Simulation summary

When the (v(Ga)–Hᵢ) defect complex in IGZO (P2/m) (cation-ordered cell, M = 1 μB at charge +1, M = 0 μB at charge 0) is calculated with HISS (remark: one charge is never the lowest (negative U); such values missed their lab check), the lattice relaxation energy in charge state +1, starting from the relaxed structure of charge state 0 is 1.54 eV, the Huang–Rhys factor in charge state +1, starting from the geometry of charge state 0 is 41, the ħω_eff, charge state q = +1, along the +1/0 configuration coordinate is 35 meV, the lattice relaxation energy in charge state 0, starting from the relaxed structure of charge state +1 is 1.67 eV, the Huang–Rhys factor in charge state 0, starting from the geometry of charge state +1 is 43 and the ħω_eff, charge state q = 0, along the +1/0 configuration coordinate is 36 meV.
When Moᵢ in monoclinic hafnia (P2₁/c) (M_tot = 1 μ_B at q = +1, M_tot = 0 μ_B at q = 0) is calculated with DFT-HSE06 (remark: the spin is unsure; such values missed their lab check), the lattice relaxation energy in charge state +1, starting from the relaxed structure of charge state 0 is 0.84 eV, the Huang–Rhys factor in charge state +1, starting from the geometry of charge state 0 is 24, the ħω_eff, charge state q = +1, along the +1/0 configuration coordinate is 27 meV, the lattice relaxation energy in charge state 0, starting from the relaxed structure of charge state +1 is 0.79 eV, the Huang–Rhys factor in charge state 0, starting from the geometry of charge state +1 is 23 and the ħω_eff, charge state q = 0, along the +1/0 configuration coordinate is 26 meV.
We ran DFT-r2SCAN on P on Si's site next to interstitial H in beta-Si3N4 (P63/m) (net spin 0 μB at charge +2 and 1 μB at charge +1, in a metastable form at charge +2) (remark: a lower electronic state was found; it has rearranged away from the named sites; one charge is never the lowest (negative U); the pair isn't bound at some charges; from an extrapolated curve; such values missed their lab check) and found that its lattice relaxation energy in charge state +1, starting from the relaxed structure of charge state +2 is 2.73 eV.
When Coᵢ in 4H-silicon carbide (spin state with total moment 2 μB for defect charge +1 and 1 μB for defect charge 0, metastable form of the defect at charge 0) is calculated with DFT-r2SCAN (remark: one charge is never the lowest (negative U); such values missed their lab check), the lattice relaxation energy in charge state +1, starting from the relaxed structure of charge state 0 is 0.91 eV.
We ran DFT-HSE06 on v(Ga) in β-gallium(III) oxide (at the Ga site with 4 O neighbors (average distance 1.84 Å), spin moment 1 μB in the 0 charge state and 2 μB in the -1 charge state, with the 0 charge state in a metastable structure) (remark: one charge is never the lowest (negative U); may be a broken-symmetry spin state; such values missed their lab check) and found that its lattice relaxation energy in charge state 0, starting from the relaxed structure of charge state -1 is 1.03 eV, its Huang–Rhys factor in charge state 0, starting from the geometry of charge state -1 is 25, its ħω_eff, charge state q = 0, along the 0/-1 configuration coordinate is 35 meV, its lattice relaxation energy in charge state -1, starting from the relaxed structure of charge state 0 is 1.48 eV, its Huang–Rhys factor in charge state -1, starting from the geometry of charge state 0 is 35 and its ħω_eff, charge state q = -1, along the 0/-1 configuration coordinate is 38 meV.
We ran DFT-r2SCAN on B on Si's site next to a vacancy of O in alpha-quartz SiO2 (P3221) (net spin 0 μB at charge +1 and 1 μB at charge 0, in a metastable form at charge 0) (remark: such values missed their lab check) and found that its lattice relaxation energy in charge state +1, starting from the relaxed structure of charge state 0 is 2.89 eV.
When Bi(Si) in diamond cubic silicon (Fd3̄m) (M_tot = 0 μ_B at q = +1, M_tot = 1 μ_B at q = 0) is calculated with DD-r2SCAN (remark: depends on the cell's size; such values missed their lab check), the lattice relaxation energy in charge state +1, starting from the relaxed structure of charge state 0 is 0.02 eV, the Huang–Rhys factor in charge state +1, starting from the geometry of charge state 0 is 0.38, the ħω_eff, charge state q = +1, along the +1/0 configuration coordinate is 40 meV, the lattice relaxation energy in charge state 0, starting from the relaxed structure of charge state +1 is 0.01 eV, the Huang–Rhys factor in charge state 0, starting from the geometry of charge state +1 is 0.36 and the ħω_eff, charge state q = 0, along the +1/0 configuration coordinate is 38 meV.
We ran DFT-r2SCAN on As(N) in alpha-gallium nitride (M_tot = 1 μ_B at q = +1, M_tot = 0 μ_B at q = 0) (remark: from an extrapolated curve; such values missed their lab check) and found that its lattice relaxation energy in charge state +1, starting from the relaxed structure of charge state 0 is 0.26 eV and its Huang–Rhys factor in charge state +1, starting from the geometry of charge state 0 is 5.5.